Calculated properties

| Crystal | Case | Functional | Remark | Result |
|---|---|---|---|---|
| bare Ru(0001) slab | C atom (bonded to 2 H, N and C; one of 4 alike) of intact adsorbed SiH2(NEt2)2, surface concentration Γ = 0.63 nm⁻² | r2SCAN ΔSCF on r2SCAN+rVV10 geometries | not checked against measurements; at best metastable, as a reacted form is lower | core-level C 1s binding-energy shift (relative to C bonded to 2 H, N and C in gaseous SiH2(NEt2)2, after adding the adsorbate-free surface's work function) -0.96 eV; initial-state part of the C 1s shift (relative to C bonded to 2 H, N and C in gaseous SiH2(NEt2)2, after adding the adsorbate-free surface's work function) 1.60 eV; final-state (screening) part of the C 1s shift (relative to C bonded to 2 H, N and C in gaseous SiH2(NEt2)2, after adding the adsorbate-free surface's work function) -2.56 eV |
| Si-I | substitutional carbon adjacent to substitutional bismuth (CSi–BiSi), charge 0, spin 1/2, about C3v symmetry, nucleus: Si with 4 Si at 2.33 to 2.36 Å, 6.46 Å from the atom with the most spin, mean of 3 alike | DD-PBE0 on HSE06 geometries | - | local spin population from Voronoi analysis 0.016 electrons |